* CaPtO3 (Cmcm, orthorhombic): HSE12 calculated electronic band gap 3.6 eV
* VPtGa (Cmcm, orthorhombic), uniaxial ε_[010] = -4.5%, ε⊥ = 0: HSE06 calculated electronic band gap 0.0 eV
* ordered In0.5Ga0.25Al0.25N (Imm2, orthorhombic), (001) in-plane biaxial strain of +2%: PBEsol calculated electronic band gap 0.3 eV
* SrY2Se4 (P2/m, monoclinic): GLLB-SC calculated electronic band gap 2.9 eV
* Co4Ga (I4/m, tetragonal), (001) in-plane biaxial strain of -3.6%: HSE06 calculated electronic band gap 0.0 eV
* scheelite-type YVO4, -1.5% uniaxial strain parallel to [001]: DD-RSH-CAM calculated electronic band gap 5.8 eV [observed: unstrained YVO4 (I41/amd): band gap 3.7 eV (host lattice of activated phosphor)]
* BaB2O4 (R3c, rhombohedral), -1% uniaxial strain parallel to [0001]: rev-vdW-DF2 calculated electronic band gap 4.9 eV [observed: unstrained BaB2O4 (β, R3c): band gap 6.2 eV (single crystal, 298 K, direct)]
* Ti3Sn (Pmmn, orthorhombic), +2% uniaxial strain parallel to [001]: vdW-DF2 calculated electronic band gap 0.0 eV
* Cl (I-43m, cubic): HSE06+D3 calculated electronic band gap 3.6 eV
* AgHgPS2O2 (C2): HSE06 calculated electronic band gap 2.6 eV
* Mg2Y3Sn (P-3m1), +2.4% biaxial strain in the (0001) plane: HSE06 calculated electronic band gap 0.0 eV
* La2S2Te (Immm, orthorhombic): TPSSh calculated electronic band gap 2.7 eV
* Ca2Ir3Si (R-3m, rhombohedral): PBEsol calculated electronic band gap 0.0 eV
* CTi2 (P-3m1, trigonal): PBEsol calculated electronic band gap 0.0 eV
* Mg2AlBiO6 (R3, rhombohedral), (0001) in-plane biaxial strain of +1.6%: HSEsol calculated electronic band gap 3.0 eV
* YAlCO (P63mc, hexagonal): ωB97X calculated electronic band gap 6.8 eV
* C8H20Cu2I2N4S4 (P-1, triclinic): TM calculated electronic band gap 2.0 eV
* BaSrAu2Si2 (P-6m2): OFR2 calculated electronic band gap 0.0 eV
* Hf4Al3 (P6/mmm, hexagonal), (0001) in-plane biaxial strain of +3%: PBEsol calculated electronic band gap 0.0 eV
* Ru2CuAl (P4/mmm, tetragonal): vdW-DF-C09 calculated electronic band gap 0.0 eV
* Ba2SbTaO6 (R-3), at 6 GPa: r2SCAN calculated electronic band gap 1.8 eV
* F (Cmce, orthorhombic): QSGW calculated electronic band gap 12.3 eV
* MgLa2NiIn (P4/mmm, tetragonal): PBEsol+DMFT calculated electronic band gap 0.0 eV
* AgSnBi2Te4 (P2/m, monoclinic), at p = 8 GPa: PBEsol calculated electronic band gap 0.0 eV